Calculated properties

Crystal & Space group & Method & Remark & Highest-frequency Γ mode without LO–TO splitting [cm-1] \\
\hline
InAl3P3As & Pmm2 & PBEsol & without LO-TO splitting & 438 \\